Computed values

r2SCAN+rVV10//rev-vdW-DF2 gives the reaction TiCp2* + H* → Ti(Cp)* + CpH* on N/Ti-terminated TiN(100) (remark: this method puts whole depositions too far uphill) a reaction energy (each species adsorbed separately) of 0.72 eV. RPBE//r2SCAN+rVV10 predicts that the reaction aniline → C6H6N* + H* (by C-H scission, on the surface's metal atoms) on ruthenium (0001) surface with an ordered (2×2) oxygen adlayer in hcp hollows at 1/4 monolayer coverage (1.01 nm² cell) (remark: not checked against measurements) has a reaction energy (from the separated reactants to the adsorbed products, with the surface annealed) of 0.44 eV. RPBE//rev-vdW-DF2 gives CH3C(O)2CHC(CH3)O(ad) → acac(ad) + O(ad) on nickel (111) (acac: acetylacetonate) (remark: not checked against measurements) a reaction energy (each species adsorbed separately) of -0.97 eV. rev-vdW-DF2 predicts that adsorbed HI + adsorbed Cl → adsorbed HCl + adsorbed I over Mo(110) (remark: not checked against measurements) has a reaction energy (each species adsorbed separately) of 0.04 eV. optB88-vdW//rev-vdW-DF2 gives the H-transfer step from adsorbed CH2N to the W(110) surface, CH2N* → HCN* + H* (remark: not checked against measurements) a reaction energy (each species adsorbed separately) of -0.72 eV. optB88-vdW//rev-vdW-DF2 gives the Cl-transfer step from adsorbed SiCl(CH3)2 to the Ir(111) surface, SiCl(CH3)2* → Si(CH3)2* + Cl* (remark: not checked against measurements) a reaction energy (each species adsorbed separately) of -0.03 eV. r2SCAN+rVV10//rev-vdW-DF2 predicts that dissociation of adsorbed AlBrCl2 into AlCl2* and Br* on Al-terminated Al3Ti(110) (remark: this method puts whole depositions too far uphill) has a reaction energy (each species adsorbed separately) of 0.16 eV. rev-vdW-DF2 gives the reaction SiBr2I* → SiBr2* + I* on Si-terminated C49-TiSi2(021) (axes a < c < b) (remark: not checked against measurements; the surface itself rearranges; a bond is so stretched that an adsorbate may be little more than its pieces) a reaction energy (each species adsorbed separately) of -0.57 eV. rev-vdW-DF2 gives the reaction Ni(acac)* + H* → Ni* + Hacac* on Ni/Si-terminated NiSi(111) (Hacac: acetylacetone (enol), acac: acetylacetonate) (remark: this method puts whole depositions too far uphill) a reaction energy (each species adsorbed separately) of 0.75 eV. r2SCAN+rVV10//rev-vdW-DF2 gives the reaction CH3CHCH2* → CH2CHCH2* + H* on Rh(111) (remark: not checked against measurements; the slab's lower magnetic state isn't used) a reaction energy (each species adsorbed separately) of -0.47 eV. HSE06-D3(BJ)//r2SCAN+rVV10 gives the reaction Ru(tmm)(CO)3 → Ru(tmm)(CO)2* + CO (Ru(tmm)(CO)3 = tricarbonyl(trimethylenemethane)ruthenium) at a full inhibitor layer of butanoic acid (bound by nPrCOOH + OH* → C4H7O2* + H2O; 0.7 per nm²) on methylated amorphous SiO2 (a model of SiOCH), with 2.8 Si-CH3 and 1.4 OH per nm² (1.45 nm² cell) (remark: not checked against measurements; one patch of a glass that a learned potential made; the slab may have a lower form) a reaction energy (from the separated reactants to the adsorbed products) of 0.78 eV and a reaction energy (from the separated reactants to the separated products) of 0.99 eV. rev-vdW-DF2 gives dissociation of adsorbed CH3CCH into CH3CC* and H* on Si-terminated Mo3Si(110) (remark: not checked against measurements) a reaction energy (each species adsorbed separately) of 0.60 eV. rev-vdW-DF2 gives Al(CH3)Cl* → Al(CH3)* + Cl* on the Al-terminated θ-CuAl2(001) surface (remark: this method puts whole depositions too far uphill) a reaction energy (each species adsorbed separately) of 0.26 eV. HSE06-D3(BJ)//r2SCAN+rVV10 predicts that the reaction Hhfac → C5HO2F6* + H* (Hhfac = hexafluoroacetylacetone (enol)) on amorphous Si3N4 film surface with NH2 and NH site densities of 4.3 and 4.3 nm⁻², respectively (1.16 nm² cell) (remark: not checked against measurements; its edge-sharing tetrahedra may be unusually reactive; one patch of a glass that a learned potential made; the slab has a lower form) has a reaction energy (from the separated reactants to the adsorbed products) of -1.32 eV. rev-vdW-DF2//r2SCAN+rVV10 gives the reaction AcOH → OAc* + H* (by O-H scission, opening one of the surface's Si-Si bonds; AcOH = acetic acid) on Si(100)-(2×1) with H-Si-Si-H surface dimers (one H per dimer atom) (1.18 nm² cell) (remark: not checked against measurements) a reaction energy (from the separated reactants to the adsorbed products) of -0.71 eV. rev-vdW-DF2//r2SCAN+rVV10 gives the reaction WCl5 → WCl4* + Cl* on amorphous Al2O3 surface bearing 7.2 OH groups per nm² (1.11 nm² cell) (remark: not checked against measurements; one patch of a glass that a learned potential made; other bonds change too; the product is barely a minimum; the slab has a lower form) a reaction energy (from the separated reactants to the adsorbed products) of -1.46 eV. r2SCAN+rVV10 predicts that the reaction O-H* + HfCp2Me2 → O-Hf(C5H5)2Me* + CH4 (HfCp2Me2 = bis(cyclopentadienyl)dimethylhafnium) on amorphous WO3, OH coverage 4.1 nm⁻² (native WOx model) (1.46 nm² cell) (remark: not checked against measurements; one patch of a glass that a learned potential made) has a reaction energy (from the separated reactants to the adsorbed products) of -3.12 eV, a reaction energy (from the separated reactants to the separated products) of -2.88 eV and a desorption energy of the gaseous product of 0.24 eV. rev-vdW-DF2//r2SCAN+rVV10 gives the reaction butanal → C4H7O* + H* (by C-H scission) on Cu2O(100) with 5.6 bridging OH per nm² (a model of copper's native oxide) (1.43 nm² cell) (remark: not checked against measurements) a reaction energy (from the separated reactants to the adsorbed products, with the surface annealed) of -0.17 eV. rev-vdW-DF2 gives the dissociation of adsorbed Al(N(CH3)2)F into Al(N(CH3)2)* and F* on Al-terminated γ-TiAl(110) (remark: this method puts whole depositions too far uphill) a reaction energy (each species adsorbed separately) of 0.79 eV. optB88-vdW//rev-vdW-DF2 gives the reaction Ti(CH3)* + H* → Ti* + CH4* on Si-terminated TiSi(210) (axes b < c < a) (remark: this method puts whole depositions too far uphill) a reaction energy (each species adsorbed separately) of 0.26 eV. rev-vdW-DF2 predicts that the breakup of the adsorbed acetylacetonate complex Al(N(CH3)2)(acac) into the adsorbates Al(acac) and N(CH3)2 on aluminum/iridium-terminated IrAl(110) (acac: acetylacetonate) (remark: this method puts whole depositions too far uphill) has a reaction energy (each species adsorbed separately) of 0.51 eV. optB88-vdW//r2SCAN+rVV10 gives the reaction [C2H3O2]* + MoCl5 → Cl* + [C2H3O2]MoCl4* at a full inhibitor layer of acetic acid (bound by AcOH + OH* → C2H3O2* + H2O; 5.7 per nm²) on wurtzite CoO(0001) with 5.7 bridging OH per nm² (a model of cobalt's native oxide) (1.40 nm² cell) (remark: not checked against measurements; its electronic state is in doubt; other bonds change too; this method nearly closes the oxide's gap) a reaction energy (from the separated reactants to the adsorbed products) of -0.68 eV. rev-vdW-DF2 predicts that the surface reaction SiCH3* → CH3* + Si* on the Si-terminated NiSi2(111) surface (remark: not checked against measurements) has a reaction energy (each species adsorbed separately) of -0.48 eV. r2SCAN+rVV10//rev-vdW-DF2 gives dissociation of adsorbed SiHI2 into SiI2* and H* on Si-terminated TaSi2(10-12) (remark: not checked against measurements) a reaction energy (each species adsorbed separately) of -0.22 eV. r2SCAN on r2SCAN+rVV10 geometries predicts that the reaction Si-N + HF → Si-F + H-N of one molecule with one Si-N bond in amorphous Si4O5N2 (at one 1.73 Å bond picked as typical, with the attacked Si bonded to 2 O and 2 N, and the leaving N to 3 Si at angles of 131° and 131° to the bond) (remark: the same calculation in r2SCAN+rVV10 missed its lab check on reaction energies; a learned potential made the glass; the attacked bond doesn't fully break) has a reaction energy (from the free gas and the empty glass, negative if favourable) of -0.15 eV. RPBE//rev-vdW-DF2 predicts that the reaction CH* → C* + H* on Si-terminated hexagonal MoSi2(10-11) (remark: not checked against measurements) has a reaction energy (each species adsorbed separately) of 0.26 eV. RPBE//rev-vdW-DF2 predicts that the reaction NiCp(NO)* → Ni(cyclo[CCHCHCHCH])(NO)* + H* on Ni-terminated δ-Ni2Si(100) (axes b < a < c) (remark: this method puts whole depositions too far uphill) has a reaction energy (each species adsorbed separately) of 0.86 eV. optB88-vdW//r2SCAN+rVV10 gives the reaction SiMe2(C2H4CF3)(NMe2) → SiMe2(C2H4CF3)* + NMe2* (SiMe2(C2H4CF3)(NMe2) = (dimethylamino)dimethyl(3,3,3-trifluoropropyl)silane) on clean (111) surface of copper (0.88 nm² cell) (remark: not checked against measurements) a reaction energy (from the separated reactants to the adsorbed products) of -0.29 eV. ωB97M-V//r2SCAN+rVV10 gives the reaction O-H* + SiHCl3 → O-SiHCl2* + HCl on amorphous Si2N2O with 1.7 NH2, 3.4 OH and 3.4 NH per nm² (1.18 nm² cell) (remark: not checked against measurements; its edge-sharing tetrahedra may be unusually reactive; one patch of a glass that a learned potential made; the adsorbed by-product has given its proton to another atom; the slab has a lower form) a reaction energy (from the separated reactants to the adsorbed products) of -1.33 eV and a desorption energy of the gaseous product of 0.71 eV. ωB97M-V//r2SCAN+rVV10 predicts that the reaction O-H* + MoO2(acac)2 → O-MoO2(acac)* + Hacac (MoO2(acac)2 = bis(acetylacetonato)dioxomolybdenum) on amorphous TiO2 with 4.1 OH per nm² (1.46 nm² cell) (remark: not checked against measurements; one patch of a glass that a learned potential made) has a reaction energy (from the separated reactants to the adsorbed products) of -1.55 eV, a reaction energy (from the separated reactants to the separated products) of -0.60 eV, a reaction energy (from the separated reactants to the separated products, with the surface annealed) of -1.17 eV and a desorption energy of the gaseous product of 0.95 eV. rev-vdW-DF2 predicts that dissociation of adsorbed CH3NCH2 into CH3NCH* and H* on Al-terminated Al3Ta(110) (remark: not checked against measurements) has a reaction energy (each species adsorbed separately) of 0.60 eV. rev-vdW-DF2//r2SCAN+rVV10 gives the reaction SiH3Cl(g) → SiH2Cl* + H* (dissociative adsorption) at neighbouring atoms of two dimers in one row (bare Ge and bare Ge) on clean Si(001)-(2×1) (2.36 nm² cell) (remark: not checked against measurements; a state with two lone dangling bonds may have a lower, spin-polarized form) a reaction energy (from the separated reactants to the product) of -1.06 eV.